DFT results

| Formula | System | Theory | Remark | Energy relative to 0.833 rock-salt MgO + 0.167 wurtzite BeO [meV per formula unit] |
|---|---|---|---|---|
| (110) rs-MgO/rs-BeO SL | 5 and 1 cation planes in turn, stress-free | PBEsol | not checked against measurements | 167.7 |